Relaxed structures from a DFT study of Mg on Si's site at the 90° Shockley partial in Si (Fd-3m)

They can include metastable forms and reference structures, such as a clean host or a free molecule. Learned potentials proposed many of the starting structures, and made any amorphous part.

The defect in the dipole's cell (MgSi575), relaxed in r2SCAN:
576
Lattice="18.8433 -18.9121 -0.0004 21.0148 18.9121 -0.0003 0 0 15.3992" pbc="T T T"
Si 16.456 -12.984 0.046
Si 23.081 -12.996 0.047
Si 18.671 -12.2 0.04
Si 25.255 -12.167 0.04
Si 11.933 -9.834 0.032
Si 18.64 -9.84 0
Si 14.173 -9.038 0.001
Si 9.706 -5.773 0.048
Si 30.724 5.814 0.04
Si 32.954 6.678 0.047
Si 21.786 9.854 0.003
Si 28.495 9.879 0.03
Si 15.161 12.168 0.027
Si 21.748 12.216 0.038
Si 17.333 13.003 0.035
Si 23.962 13.008 0.048
Si 21 -16.15 0.101
Si 16.551 -15.344 0.085
Si 7.473 -6.638 0.05
Si 9.695 -3.36 0.069
Si 31.828 -2.957 0.058
Si 5.058 -2.743 0.108
Si 35.354 2.765 0.094
Si 8.648 2.894 0.13
Si 30.733 3.396 0.053
Si 4.335 3.565 0.103
Si 17.226 15.355 0.087
Si 23.86 15.366 0.089
Si 19.403 16.164 0.094
Si 37.929 -0.39 0.175
Si 2.467 0.405 0.189
Si 35.669 0.405 0.223
Si 4.727 -0.389 0.26
Si 31.483 -0.666 0.357
Si 9.088 0.616 0.536
Si 29.298 -0.713 1.162
Si 11.362 0.627 1.428
Si 28.67 -2.907 1.724
Si 15.762 -0.393 1.699
Si 26.378 -5.93 1.844
Si 26.452 -3.59 1.802
Si 13.156 -3.464 1.828
Si 19.919 -3.539 1.842
Si 15.459 -2.736 1.826
Si 22.165 -2.74 1.839
Si 22.553 -0.401 1.835
Si 18.029 0.396 1.769
Si 18.303 2.746 1.825
Si 11.779 2.907 1.788
Si 20.542 3.549 1.844
Si 13.996 3.593 1.807
Si 14.057 5.931 1.844
Si 15.298 -9.829 1.93
Si 21.947 -9.849 1.922
Si 28.519 -9.809 1.866
Si 17.53 -9.051 1.92
Si 24.145 -9.046 1.911
Si 30.729 -6.797 1.851
Si 17.566 -6.686 1.881
Si 24.17 -6.701 1.871
Si 19.802 -5.9 1.875
Si 13.092 -5.841 1.882
Si 24.907 0.366 1.853
Si 25.064 2.741 1.884
Si 27.345 3.539 1.875
Si 20.642 5.91 1.876
Si 27.353 5.908 1.871
Si 16.262 6.702 1.869
Si 22.875 6.701 1.889
Si 9.687 6.788 1.862
Si 16.281 9.046 1.904
Si 22.902 9.067 1.922
Si 11.902 9.8 1.863
Si 18.476 9.855 1.917
Si 25.13 9.862 1.932
Si 17.685 -16.139 2.02
Si 19.884 -15.349 2.018
Si 13.093 -13.002 1.978
Si 19.783 -12.994 1.972
Si 15.32 -12.202 1.964
Si 21.982 -12.203 1.966
Si 10.822 -9.001 1.957
Si 10.832 -6.601 1.96
Si 32.904 -5.985 1.961
Si 6.315 -5.875 1.982
Si 32.833 -3.653 2.026
Si 6.24 -3.505 2.02
Si 34.963 -2.752 2.021
Si 8.463 -2.643 2.031
Si 31.945 2.681 2.011
Si 5.435 2.767 2.038
Si 34.172 3.531 2.005
Si 7.566 3.654 2.043
Si 7.507 5.984 1.971
Si 29.613 6.668 1.954
Si 29.617 9.064 1.954
Si 18.434 12.21 1.955
Si 25.102 12.231 1.967
Si 20.631 13.006 1.967
Si 20.521 15.363 2.011
Si 22.719 16.157 2.021
Si 1.392 -0.397 2.107
Si 38.994 0.412 2.099
Si 34.598 -0.402 2.178
Si 5.798 0.422 2.21
Si 32.296 0.321 2.297
Si 8.081 -0.308 2.396
Mg 28.287 0.589 3.014
Si 12.383 -0.301 3.422
Si 14.681 0.407 3.597
Si 29.598 -3.757 3.713
Si 12.03 -2.64 3.745
Si 19.113 -0.399 3.695
Si 21.378 0.407 3.706
Si 15.008 2.749 3.724
Si 10.776 3.753 3.738
Si 25.221 -9.838 3.841
Si 20.847 -9.064 3.843
Si 27.418 -9.067 3.793
Si 20.876 -6.709 3.806
Si 27.412 -6.749 3.777
Si 14.211 -6.644 3.811
Si 29.625 -6.062 3.762
Si 16.465 -5.889 3.8
Si 23.091 -5.925 3.799
Si 23.183 -3.578 3.77
Si 16.565 -3.53 3.757
Si 25.412 -2.847 3.758
Si 18.828 -2.747 3.759
Si 21.635 2.76 3.763
Si 17.231 3.539 3.751
Si 23.898 3.548 3.774
Si 17.331 5.895 3.788
Si 23.987 5.915 3.808
Si 10.782 6.057 3.775
Si 13.001 6.733 3.773
Si 19.545 6.7 3.802
Si 26.236 6.696 3.814
Si 13.001 9.053 3.788
Si 19.573 9.059 3.837
Si 15.196 9.832 3.833
Si 21.787 9.854 3.85
Si 16.542 -15.347 3.936
Si 16.449 -12.988 3.896
Si 23.079 -12.998 3.897
Si 18.665 -12.206 3.891
Si 25.253 -12.17 3.89
Si 11.953 -9.797 3.883
Si 18.633 -9.848 3.851
Si 14.188 -9.017 3.851
Si 7.475 -6.64 3.902
Si 9.707 -5.775 3.899
Si 9.697 -3.361 3.919
Si 31.697 -2.844 3.932
Si 25.897 -0.569 3.875
Si 35.342 2.766 3.946
Si 28.509 2.913 3.85
Si 30.793 3.53 3.909
Si 30.772 5.9 3.892
Si 32.986 6.734 3.898
Si 26.258 9.075 3.851
Si 28.498 9.875 3.882
Si 15.16 12.166 3.875
Si 21.749 12.215 3.886
Si 17.331 13.004 3.883
Si 23.963 13.008 3.897
Si 17.223 15.358 3.931
Si 23.861 15.366 3.938
Si 19.401 16.165 3.941
Si 21 -16.152 3.95
Si 5.06 -2.743 3.958
Si 37.917 -0.391 4.03
Si 2.467 0.403 4.039
Si 8.649 2.894 3.981
Si 4.335 3.563 3.953
Si 4.728 -0.389 4.11
Si 35.653 0.407 4.082
Si 31.053 -0.575 4.182
Si 9.092 0.617 4.387
Si 28.605 -0.664 5.273
Si 11.365 0.627 5.277
Si 15.76 -0.394 5.546
Si 28.58 -2.966 5.64
Si 22.412 -0.394 5.639
Si 18.027 0.395 5.612
Si 24.67 0.401 5.627
Si 11.781 2.907 5.637
Si 28.519 -9.808 5.717
Si 30.725 -6.795 5.695
Si 17.56 -6.69 5.732
Si 24.142 -6.733 5.733
Si 26.35 -6 5.72
Si 19.793 -5.905 5.726
Si 13.091 -5.842 5.733
Si 26.386 -3.682 5.701
Si 13.155 -3.464 5.678
Si 19.902 -3.545 5.691
Si 15.458 -2.737 5.675
Si 22.138 -2.746 5.688
Si 18.301 2.744 5.672
Si 25.002 2.757 5.691
Si 20.538 3.549 5.688
Si 13.998 3.592 5.656
Si 27.277 3.578 5.716
Si 14.058 5.93 5.693
Si 20.641 5.91 5.722
Si 16.263 6.7 5.717
Si 22.873 6.704 5.735
Si 9.687 6.789 5.713
Si 11.901 9.8 5.709
Si 13.088 -13 5.828
Si 19.778 -13 5.822
Si 15.317 -12.203 5.818
Si 21.976 -12.212 5.817
Si 21.936 -9.862 5.774
Si 15.295 -9.831 5.781
Si 17.527 -9.054 5.772
Si 24.132 -9.069 5.766
Si 10.82 -9.002 5.811
Si 10.83 -6.602 5.814
Si 32.892 -5.963 5.788
Si 6.316 -5.876 5.832
Si 32.811 -3.622 5.838
Si 27.33 5.933 5.766
Si 7.508 5.984 5.821
Si 29.604 6.666 5.811
Si 16.282 9.044 5.752
Si 22.902 9.068 5.77
Si 29.613 9.063 5.814
Si 18.476 9.855 5.765
Si 25.13 9.862 5.782
Si 18.434 12.21 5.801
Si 25.103 12.231 5.816
Si 20.632 13.005 5.815
Si 17.682 -16.142 5.867
Si 19.882 -15.354 5.866
Si 6.242 -3.506 5.869
Si 34.95 -2.752 5.852
Si 8.465 -2.643 5.881
Si 38.995 0.41 5.944
Si 31.938 2.697 5.855
Si 5.436 2.767 5.888
Si 34.169 3.535 5.862
Si 7.568 3.654 5.894
Si 20.521 15.361 5.857
Si 22.719 16.156 5.869
Si 1.393 -0.398 5.956
Si 34.489 -0.418 5.971
Si 32.136 0.316 6.084
Si 5.801 0.422 6.059
Si 8.084 -0.308 6.245
Si 12.384 -0.301 7.273
Si 27.903 0.348 7.303
Si 14.682 0.405 7.447
Si 27.424 -6.763 7.644
Si 29.637 -6.068 7.614
Si 29.635 -3.763 7.583
Si 16.555 -3.537 7.608
Si 23.183 -3.55 7.622
Si 18.817 -2.751 7.612
Si 25.398 -2.764 7.6
Si 12.03 -2.64 7.595
Si 19.087 -0.4 7.552
Si 25.662 -0.408 7.555
Si 21.339 0.41 7.567
Si 15.009 2.747 7.573
Si 28.375 2.682 7.605
Si 21.621 2.762 7.614
Si 17.232 3.536 7.6
Si 23.884 3.552 7.618
Si 10.779 3.753 7.589
Si 17.333 5.892 7.635
Si 10.783 6.057 7.625
Si 13.003 6.734 7.622
Si 13.002 9.054 7.636
Si 16.45 -12.988 7.747
Si 23.079 -12.999 7.748
Si 18.666 -12.206 7.741
Si 25.254 -12.172 7.742
Si 11.929 -9.837 7.734
Si 18.634 -9.846 7.702
Si 25.223 -9.841 7.696
Si 20.848 -9.058 7.695
Si 27.424 -9.077 7.653
Si 14.169 -9.041 7.702
Si 14.199 -6.661 7.662
Si 20.876 -6.701 7.658
Si 16.454 -5.9 7.652
Si 23.088 -5.905 7.652
Si 30.712 5.814 7.745
Si 23.978 5.92 7.66
Si 19.546 6.698 7.651
Si 26.218 6.727 7.685
Si 32.946 6.676 7.749
Si 19.574 9.058 7.684
Si 26.249 9.097 7.716
Si 15.194 9.84 7.674
Si 21.787 9.854 7.699
Si 28.494 9.881 7.738
Si 15.154 12.178 7.707
Si 21.751 12.214 7.734
Si 17.329 13.006 7.726
Si 23.964 13.007 7.746
Si 21 -16.152 7.799
Si 16.544 -15.349 7.784
Si 7.474 -6.637 7.755
Si 9.707 -5.773 7.751
Si 9.697 -3.36 7.771
Si 31.755 -2.877 7.794
Si 5.061 -2.743 7.806
Si 37.884 -0.395 7.85
Si 35.344 2.764 7.79
Si 8.651 2.893 7.831
Si 30.715 3.395 7.758
Si 4.335 3.563 7.802
Si 17.217 15.36 7.77
Si 23.863 15.365 7.785
Si 19.397 16.164 7.782
Si 2.473 0.404 7.883
Si 35.598 0.396 7.881
Si 4.731 -0.389 7.958
Si 31.278 -0.595 8.151
Si 9.094 0.616 8.238
Si 29.03 -0.625 9.07
Si 11.369 0.626 9.129
Si 15.754 -0.394 9.402
Si 30.736 -6.798 9.548
Si 26.421 -3.603 9.523
Si 13.152 -3.468 9.529
Si 19.895 -3.546 9.544
Si 28.629 -2.904 9.473
Si 15.454 -2.739 9.528
Si 22.127 -2.742 9.543
Si 22.386 -0.39 9.5
Si 18.016 0.396 9.474
Si 24.627 0.413 9.486
Si 18.296 2.745 9.526
Si 24.97 2.758 9.549
Si 11.784 2.906 9.488
Si 27.268 3.502 9.544
Si 14.001 3.588 9.507
Si 20.533 3.551 9.543
Si 14.061 5.926 9.54
Si 21.944 -9.851 9.624
Si 15.292 -9.834 9.631
Si 28.524 -9.816 9.573
Si 17.524 -9.055 9.622
Si 24.14 -9.05 9.614
Si 17.557 -6.692 9.583
Si 24.16 -6.707 9.578
Si 32.912 -5.984 9.644
Si 19.789 -5.904 9.578
Si 26.365 -5.941 9.555
Si 13.087 -5.847 9.583
Si 20.636 5.911 9.576
Si 27.334 5.885 9.589
Si 16.266 6.697 9.563
Si 22.868 6.704 9.589
Si 9.69 6.783 9.565
Si 16.284 9.042 9.591
Si 22.898 9.069 9.623
Si 11.905 9.797 9.56
Si 18.479 9.852 9.612
Si 25.123 9.873 9.642
Si 18.436 12.208 9.645
Si 17.685 -16.14 9.714
Si 19.884 -15.351 9.715
Si 13.088 -13.008 9.677
Si 19.782 -12.996 9.671
Si 15.315 -12.205 9.666
Si 21.98 -12.205 9.666
Si 10.814 -9.013 9.66
Si 10.827 -6.609 9.663
Si 6.314 -5.873 9.684
Si 32.847 -3.651 9.7
Si 6.239 -3.504 9.721
Si 34.975 -2.757 9.71
Si 8.463 -2.642 9.732
Si 31.95 2.67 9.709
Si 5.435 2.767 9.738
Si 34.173 3.531 9.706
Si 7.567 3.653 9.743
Si 7.509 5.983 9.673
Si 29.594 6.645 9.661
Si 29.608 9.05 9.661
Si 25.098 12.238 9.672
Si 20.633 13.004 9.661
Si 20.523 15.361 9.699
Si 22.719 16.157 9.713
Si 1.385 -0.397 9.789
Si 38.983 0.409 9.767
Si 34.594 -0.41 9.862
Si 5.799 0.422 9.909
Si 32.312 0.323 10.009
Si 8.082 -0.308 10.096
Si 12.388 -0.303 11.128
Si 28.037 0.326 11.064
Si 25.757 -0.398 11.343
Si 14.688 0.405 11.308
Si 29.648 -3.752 11.418
Si 25.426 -2.744 11.441
Si 12.03 -2.642 11.447
Si 19.087 -0.399 11.412
Si 21.337 0.411 11.433
Si 15.011 2.748 11.428
Si 28.399 2.663 11.447
Si 10.778 3.75 11.439
Si 25.226 -9.834 11.542
Si 20.853 -9.051 11.543
Si 27.423 -9.061 11.495
Si 14.199 -6.662 11.513
Si 20.885 -6.693 11.506
Si 27.425 -6.741 11.479
Si 29.642 -6.059 11.459
Si 16.453 -5.899 11.503
Si 23.099 -5.892 11.498
Si 16.554 -3.537 11.461
Si 23.205 -3.536 11.464
Si 18.815 -2.75 11.465
Si 21.617 2.762 11.469
Si 17.235 3.537 11.458
Si 23.876 3.555 11.481
Si 17.331 5.896 11.49
Si 23.975 5.918 11.513
Si 10.785 6.052 11.477
Si 13.005 6.726 11.469
Si 19.546 6.697 11.507
Si 26.227 6.692 11.52
Si 13.009 9.044 11.481
Si 19.571 9.058 11.538
Si 15.205 9.82 11.521
Si 20.999 -16.152 11.648
Si 16.551 -15.344 11.633
Si 16.454 -12.984 11.595
Si 23.081 -12.996 11.597
Si 18.67 -12.201 11.59
Si 25.255 -12.167 11.59
Si 11.929 -9.839 11.583
Si 18.638 -9.841 11.551
Si 14.169 -9.042 11.552
Si 7.472 -6.642 11.603
Si 9.705 -5.777 11.599
Si 9.696 -3.362 11.62
Si 31.779 -2.898 11.641
Si 35.355 2.766 11.64
Si 30.729 3.391 11.605
Si 30.717 5.809 11.593
Si 32.949 6.674 11.597
Si 26.253 9.073 11.555
Si 21.785 9.85 11.554
Si 28.493 9.872 11.585
Si 15.176 12.15 11.554
Si 21.746 12.214 11.586
Si 17.342 12.998 11.576
Si 23.957 13.014 11.598
Si 17.244 15.351 11.62
Si 23.856 15.371 11.637
Si 19.416 16.163 11.632
Si 5.056 -2.741 11.656
Si 37.943 -0.391 11.71
Si 2.458 0.402 11.729
Si 35.694 0.409 11.75
Si 8.65 2.893 11.681
Si 4.335 3.564 11.651
Si 4.721 -0.389 11.805
Si 31.332 -0.615 11.998
Si 9.091 0.616 12.088
Si 29.069 -0.614 12.888
Si 11.364 0.626 12.979
Si 28.66 -2.894 13.322
Si 15.769 -0.394 13.263
Si 22.447 -0.387 13.339
Si 18.04 0.394 13.343
Si 24.711 0.407 13.311
Si 11.782 2.906 13.339
Si 28.523 -9.81 13.415
Si 30.746 -6.813 13.382
Si 17.563 -6.688 13.431
Si 24.169 -6.699 13.424
Si 19.796 -5.899 13.426
Si 26.375 -5.93 13.4
Si 13.088 -5.847 13.433
Si 26.448 -3.591 13.364
Si 13.154 -3.467 13.38
Si 19.909 -3.54 13.391
Si 15.458 -2.738 13.381
Si 22.145 -2.735 13.385
Si 18.305 2.744 13.383
Si 24.993 2.755 13.395
Si 20.545 3.544 13.407
Si 27.287 3.494 13.392
Si 13.998 3.592 13.358
Si 14.058 5.93 13.394
Si 20.641 5.906 13.431
Si 27.343 5.877 13.435
Si 16.263 6.702 13.419
Si 22.875 6.694 13.45
Si 9.687 6.788 13.411
Si 11.909 9.788 13.401
Si 13.094 -13.005 13.526
Si 19.784 -12.993 13.521
Si 15.32 -12.202 13.515
Si 21.983 -12.201 13.515
Si 15.296 -9.831 13.48
Si 21.948 -9.847 13.472
Si 17.528 -9.051 13.471
Si 10.816 -9.013 13.509
Si 24.145 -9.043 13.462
Si 10.828 -6.609 13.512
Si 32.928 -6.016 13.481
Si 6.312 -5.874 13.531
Si 32.886 -3.695 13.526
Si 7.508 5.984 13.52
Si 29.599 6.645 13.507
Si 16.282 9.047 13.453
Si 29.611 9.049 13.508
Si 22.9 9.062 13.477
Si 18.477 9.854 13.466
Si 25.125 9.866 13.48
Si 18.435 12.209 13.504
Si 25.098 12.235 13.515
Si 20.631 13.006 13.517
Si 17.688 -16.138 13.566
Si 19.886 -15.349 13.565
Si 6.237 -3.504 13.568
Si 34.996 -2.766 13.552
Si 8.461 -2.642 13.58
Si 39 0.412 13.641
Si 31.965 2.672 13.559
Si 5.433 2.768 13.587
Si 34.183 3.535 13.555
Si 7.566 3.654 13.592
Si 20.521 15.362 13.559
Si 22.717 16.159 13.572
Si 1.395 -0.395 13.654
Si 34.649 -0.412 13.691
Si 32.393 0.33 13.814
Si 5.793 0.422 13.756
Si 8.077 -0.308 13.944
Si 28.11 0.309 14.888
Si 12.382 -0.302 14.974
Si 29.681 -3.785 15.248
Si 25.829 -0.404 15.196
Si 14.678 0.407 15.152
Si 27.423 -9.061 15.342
Si 27.433 -6.742 15.323
Si 29.657 -6.084 15.294
Si 23.105 -5.89 15.344
Si 16.565 -3.534 15.31
Si 23.216 -3.533 15.308
Si 18.831 -2.748 15.315
Si 25.438 -2.742 15.28
Si 12.028 -2.64 15.295
Si 19.145 -0.401 15.275
Si 21.431 0.398 15.303
Si 15.007 2.749 15.276
Si 28.416 2.659 15.303
Si 21.651 2.754 15.33
Si 17.231 3.54 15.305
Si 10.776 3.753 15.288
Si 17.33 5.896 15.34
Si 10.782 6.057 15.325
Si 13.001 6.735 15.323
Si 13.002 9.055 15.338
Si 25.227 -9.834 15.39
Si 20.855 -9.05 15.392
Si 14.203 -6.658 15.362
Si 20.89 -6.691 15.353
Si 16.459 -5.896 15.351
Si 23.921 3.524 15.353
Si 23.993 5.9 15.371
Si 19.545 6.7 15.355
Si 26.232 6.707 15.359
Si 19.572 9.059 15.388
Si 26.254 9.083 15.397
Si 15.197 9.833 15.383
